Within DFT (PBEsol), VSn3O8 [No. 71] (remark: doubtful: the cell and its end members may not have kept one structure) is found to have an energy of mixing ΔE_mix (reference states: SnO2 and VO2, both in space group P42/mnm) of 46.15 meV/atom.